Q: What does r²SCAN with HSE06 band edges give for the Mg_Sn defect in Ag2MgSnS4 (P-42m, no. 111) (remark: further charges may be stable)?
A: The transition level above valence band (-1/-2) is 1.06 eV and the transition level below conduction band (-1/-2) is 0.54 eV.

Q: What does HSE give for the O_i defect in beta-Mg2P2O7?
A: The transition level above valence band (+2/+1) is 0.41 eV, the transition level below conduction band (+2/+1) is 7.08 eV, the transition level above valence band (+1/0) is 0.92 eV, the transition level below conduction band (+1/0) is 6.58 eV, the transition level above valence band (0/-2) is 2.96 eV and the transition level below conduction band (0/-2) is 4.54 eV.

Task: estimate the r²SCAN with HSE06 band edges result for the Zn_Ba defect in double perovskite Ba2ZnMoO6.
Answer: transition level above valence band (+2/+1) 0.64 eV, transition level below conduction band (+2/+1) 2.98 eV, transition level above valence band (+1/0) 0.95 eV and transition level below conduction band (+1/0) 2.67 eV

Task: estimate the DD-RSH-CAM result for the N_O defect in double perovskite Ca2MgWO6 (site 4e at 0.26 0.72 0.45) (remark: further charges may be stable).
Answer: transition level above valence band (+3/+2) 2.15 eV, transition level below conduction band (+3/+2) 4.00 eV, transition level above valence band (+2/-1) 2.98 eV and transition level below conduction band (+2/-1) 3.17 eV

Task: estimate the HSE result for the H_i defect in CdInPSe (R3m, no. 160).
Answer: transition level above valence band (+1/0) 1.35 eV and transition level below conduction band (+1/0) 0.01 eV

Task: estimate the r²SCAN with HSE06 band edges result for the I_Se defect in RhSbSe (P213, no. 198) (remark: further charges may be stable).
Answer: transition level above valence band (+1/0) 1.14 eV and transition level below conduction band (+1/0) 0.05 eV

Q: What does r²SCAN with HSE06 band edges give for the V_B defect in γ-B (site 4g at 0.33 0.98 0)?
A: The transition level above valence band (+1/0) is 1.09 eV, the transition level below conduction band (+1/0) is 1.12 eV, the transition level above valence band (0/-1) is 2.02 eV and the transition level below conduction band (0/-1) is 0.20 eV.

Q: What does HSE give for the La_Sr defect in Sr2Bi2O2Se3 (C2/m, no. 12)?
A: The transition level above valence band (+1/-1) is 1.56 eV and the transition level below conduction band (+1/-1) is 0.13 eV.

Task: estimate the DD-RSH-CAM result for the V_Cl defect in RbZn2(BO3)Cl2 (R32, no. 155).
Answer: transition level above valence band (+1/0) 6.39 eV, transition level below conduction band (+1/0) 2.33 eV, transition level above valence band (0/-1) 7.11 eV and transition level below conduction band (0/-1) 1.61 eV

Q: What does HSE give for the Sn_Si–Ge_Si complex in quartz (SiO2) (P3221, no. 154) (remark: the host may rearrange around Ge_Si–Sn_Si(-2); a lower state of Ge_Si–Sn_Si(-2) may be missing)?
A: The transition level above valence band (-1/-2) is 6.46 eV and the transition level below conduction band (-1/-2) is 1.33 eV.

Q: What does r²SCAN with HSE06 band edges give for the Al_Si defect in cuspidine (Ca4Si2O7F2) (site 4e at 0.23 0.19 0.63)?
A: The transition level above valence band (0/-1) is 1.34 eV and the transition level below conduction band (0/-1) is 5.11 eV.

Task: estimate the r²SCAN with HSE06 band edges result for the Ni_Mg defect in Ag2MgGeS4 (I-4, no. 82) (remark: further charges may be stable).
Answer: transition level above valence band (+1/0) 0.54 eV, transition level below conduction band (+1/0) 1.88 eV, transition level above valence band (0/-1) 1.91 eV and transition level below conduction band (0/-1) 0.52 eV

Q: What does r²SCAN with HSE06 band edges give for the Ta_i defect in zinc blende CdS (remark: further charges may be stable)?
A: The transition level above valence band (+3/+2) is 1.21 eV, the transition level below conduction band (+3/+2) is 0.90 eV, the transition level above valence band (+2/+1) is 1.82 eV and the transition level below conduction band (+2/+1) is 0.29 eV.

Task: estimate the HSE result for the H_i defect in HfS2 (R-3m, no. 166).
Answer: transition level above valence band (+1/0) 1.80 eV and transition level below conduction band (+1/0) 0.02 eV

Task: estimate the r²SCAN with HSE06 band edges result for the Si_Ga defect in yttrium gallium garnet (Y3Ga5O12) (site 24d at 0.38 0 0.25).
Answer: transition level above valence band (+1/0) 5.32 eV and transition level below conduction band (+1/0) 0.03 eV

Q: What does HSE give for the As_P defect in Sr3P14 (P21/c, no. 14) (site 4e at 0.43 0.55 0.82)?
A: The transition level above valence band (+2/0) is 0.23 eV and the transition level below conduction band (+2/0) is 2.31 eV.

Task: estimate the HSE result for the H_i defect in HgIn4As4Se (R3m, no. 160).
Answer: transition level above valence band (+1/0) 0.30 eV and transition level below conduction band (+1/0) 0.00 eV

Task: estimate the r²SCAN with HSE06 band edges result for the Mg_i defect in beta-Si3N4 (P63/m, no. 176) (remark: further charges may be stable).
Answer: transition level above valence band (+2/+1) 4.30 eV, transition level below conduction band (+2/+1) 1.47 eV, transition level above valence band (+1/0) 4.96 eV and transition level below conduction band (+1/0) 0.81 eV

Q: What does HSE give for the S_P defect in YP5 (P21/m, no. 11) (site 4f at 0.29 0.53 0.4) (remark: further charges may be stable)?
A: The transition level above valence band (+1/0) is 0.67 eV and the transition level below conduction band (+1/0) is 0.04 eV.

Task: estimate the r²SCAN with HSE06 band edges result for Lu vacancy in Lu2Mo3O12 (Pbcn).
Answer: transition level above valence band (+2/0) 1.82 eV, transition level below conduction band (+2/0) 3.66 eV, transition level above valence band (-2/-3) 2.77 eV and transition level below conduction band (-2/-3) 2.71 eV

Q: What does HSE give for the Cl_O defect in BaIn2O4 (P21/m, no. 11) (site 2e at 0.04 0.25 0.69)?
A: The transition level above valence band (+1/0) is 3.67 eV and the transition level below conduction band (+1/0) is 0.03 eV.

Task: estimate the r²SCAN+rVV10 with HSE06 band edges result for the Li_Mg defect in LiMg2InSe4 (Pmn21, no. 31).
Answer: transition level above valence band (0/-1) 0.83 eV and transition level below conduction band (0/-1) 2.28 eV

Task: estimate the r²SCAN+rVV10 with HSE06 band edges result for F on O's site in C6H6N4O3Pb (P-1) (site 2i at 0.21 0.11 0.02).
Answer: transition level above valence band (+1/0) 2.15 eV and transition level below conduction band (+1/0) 1.44 eV

Task: estimate the r²SCAN+rVV10 with HSE06 band edges result for the H_i defect in ordered Cd0.75Zn0.25Se (P-43m, no. 215).
Answer: transition level above valence band (+1/-1) 1.53 eV and transition level below conduction band (+1/-1) 0.17 eV